{"formula": "vapor-phase oxidative addition reaction between Rh(acac)(CO) and H2O yielding RhH(acac)(OH)(CO)", "case": "acac: acetylacetonate", "xc": "ωB97X-D3(BJ)", "ΔS_rxn at 298 K and 1 bar [J/(mol K)]": -150.9, "ZPE contribution to the enthalpy of reaction [kJ/mol]": 4.1}
{"formula": "homogeneous gas reaction MoO2Br2 + BCl3 → MoO(BCl2O)Br2Cl (addition route)", "xc": "ωB97X-D3(BJ)", "ΔS_rxn at 298 K and 1 bar [J/(mol K)]": -161.2, "ZPE contribution to the enthalpy of reaction [kJ/mol]": 4.4}
{"formula": "gas-phase conversion of Ru(dmbd)(CO)2 into RuH(dmbd)(CH3)(CO)2 through oxidative addition of CH4", "case": "dmbd: 2,3-dimethylbutadiene", "xc": "ωB97X-D3(BJ)", "remark": "a species has a lower, rearranged form; the path may end in a higher isomer of the product", "ΔS_rxn at 298 K and 1 bar [J/(mol K)]": -153.6, "ZPE contribution to the enthalpy of reaction [kJ/mol]": 2.0}
{"formula": "gas-phase abstraction Ru(acac)2(CO)2 + H → Ru(CH3C(O)CHC(CH2)O)(acac)(CO)2 + H2", "case": "acac: acetylacetonate", "xc": "ωB97X-D3(BJ)", "ΔS_rxn at 298 K and 1 bar [J/(mol K)]": 18.2, "ZPE contribution to the enthalpy of reaction [kJ/mol]": -8.5}